A two-dimensional crystal of PbI2 was studied in HSEsol, where its electron affinity equals 3.7 eV.

A two-dimensional crystal of BSb [Fmm2] (1 layer) was studied in rev-vdW-DF2, where its cleavage energy equals 0.3 J/m².

Within DFT-LDA, a neutral cadmium self-interstitial (Cd_i) in Cd2HgTe3 [I-4m2] (30-atom cell, from the pure elements) is found to have a formation energy of 0.9 eV.

A (10-10) slab of Sn3SSe2 [P-3m1] (14.4 Å film) was studied in HSE06 hybrid DFT (remark: doubtful: the step to a band edge, which was taken from another method's bands, may not hold here), where its calculated band gap equals 0.6 eV.